Computed values

Fe2Co2SbAs [F-43m] | DFT (PBE) | formation enthalpy 0.0 eV per atom
sodium cobalt silicate [C2/m] | DFT (PBE) | formation enthalpy -1.8 eV per atom
LiMgPdHg [F-43m] | r2SCAN meta-GGA | formation enthalpy -0.4 eV per atom
Ta5Nb5N12 [P321] | r²SCAN+rVV10 (remark: doubtful: it includes the strain energy of another functional's geometry) | formation enthalpy -1.4 eV per atom
zirconium monosilicide [F-43m] | PET-MAD-S 1.6 (machine-learned potential) | formation enthalpy 0.4 eV per atom; vs measured: ZrSi (phase not stated): formation enthalpy = -35.4 kcal/mol, or -0.768 eV/atom (298 K)
HfTaCSi [P4/mmm] | PW91 (remark: doubtful: it includes the strain energy of another functional's geometry) | formation enthalpy -0.2 eV per atom
Fe2IrPtNi4 [Pmm2] | DFT (PBEsol) | formation enthalpy -0.1 eV per atom
Li2TaNbS6 [R3] | optB86b-vdW (remark: doubtful: it includes the strain energy of another functional's geometry) | formation enthalpy -1.1 eV per atom
RbBa2PCl2 [P-6m2] | DFT (PBE) | formation enthalpy -1.7 eV per atom
La2YAl3O9 [P4/mmm] | DFT (PBEsol) (remark: doubtful: it includes the strain energy of another functional's geometry) | formation enthalpy -3.4 eV per atom
TiVO4 [Pmc21] | r2SCAN meta-GGA (remark: doubtful: it includes the strain energy of another functional's geometry) | formation enthalpy -2.9 eV per atom
PbSn [P2/c] | DFT (PBEsol) | formation enthalpy 0.1 eV per atom
Ga5Al3Se8 [P3m1] | PBE+D2 (remark: doubtful: it includes the strain energy of another functional's geometry) | formation enthalpy -0.6 eV per atom
Au2Sb [P4/nmm] | PW91 (remark: doubtful: it includes the strain energy of another functional's geometry) | formation enthalpy 0.0 eV per atom
MgO [F-43m] | r2SCAN meta-GGA (remark: doubtful: it includes the strain energy of another functional's geometry) | formation enthalpy -2.9 eV per atom; vs measured: MgO (NaCl type, Fm-3m): formation enthalpy = -601.7 kJ/mol (298 K)
Mn2NiGaN [P4/mmm] | DFT-LDA | formation enthalpy -0.5 eV per atom
CuZnO2 [P3m1] | SCAN (remark: doubtful: it includes the strain energy of another functional's geometry) | formation enthalpy -1.1 eV per atom
In4TeSeS2 [P3m1] | optB88-vdW | formation enthalpy -0.5 eV per atom
LiBr2F [P4/mmm] | PET-MAD-S 1.6 (machine-learned potential) | formation enthalpy -1.3 eV per atom
B-type yttria | vdW-DF-cx | formation enthalpy -3.9 eV per atom; vs measured: Y2O3 (C): formation enthalpy = -1905.3 kJ/mol (298 K)
La2TiRuO6 [P4/mmm] | SevenNet-0 (machine-learned potential) | formation enthalpy -2.7 eV per atom
NbMoSn2S8 [Pmm2] | DFT-LDA (remark: doubtful: it includes the strain energy of another functional's geometry) | formation enthalpy -0.6 eV per atom
normal spinel magnesium gallate | DFT (PBEsol) | formation enthalpy -2.2 eV per atom
WTaSe4 [P-6m2] | rev-vdW-DF2 | formation enthalpy -0.7 eV per atom
Ta2Mo2Ge3Si5 [Amm2] | r2SCAN meta-GGA | formation enthalpy -0.3 eV per atom
NaSb2NbO6 [P4mm] | PBE+D3(BJ) | formation enthalpy -1.7 eV per atom
In4AlN2Sb3 [R3m] | r2SCAN meta-GGA | formation enthalpy 0.2 eV per atom
Cu6AlSn [Pmm2] | DFT-LDA (remark: doubtful: it includes the strain energy of another functional's geometry) | formation enthalpy -0.1 eV per atom
Sm2Co2Ge [Fdd2] | DFT (PBE) | formation enthalpy -0.4 eV per atom
Eu2Ir3Al9 [Cmcm] | PBE+U | formation enthalpy -0.7 eV per atom
In4GaP3As2 [R3m] | DFT (PBEsol) | formation enthalpy -0.2 eV per atom
Cd2PCl [P3m1] | PBE+D4 | formation enthalpy -0.4 eV per atom